DFT results

## Cu1 Na1 Se2 (space group Pnnm)
r2SCAN results
m_e*[001]: 0.29 mₑ
conduction-band effective mass along a: 1.6 mₑ
b-axis electron effective mass: 2.1 mₑ